DFT results

orthorhombic Sc₅Zr₅Bi₆ (space group Amm2, #38); r2SCAN meta-GGA; n(Sc 3d) per atom summed over filled states 1.9; band center ε_3d − EF of occupied Sc states -1.58 eV; n(Zr 4d) per atom summed over filled states 3.3; band center ε_4d − EF of occupied Zr states -1.84 eV; n(Bi 6s) per atom summed over filled states 1.6; band center ε_6s − EF of occupied Bi states -11.85 eV
orthorhombic IrCuAl₂ (space group Cmme, #67); r2SCAN meta-GGA; electronic DOS at the Fermi energy 0.082 per eV per atom
triclinic MgAl₂(AsO₄)₂(OH)₂·8H₂O (space group P1̄, #2); r2SCAN meta-GGA; theoretical bandgap 5.04 eV
trigonal Ta₃SeIBr₆ (space group P3m1, #156); HSE06 hybrid DFT; theoretical bandgap 1.52 eV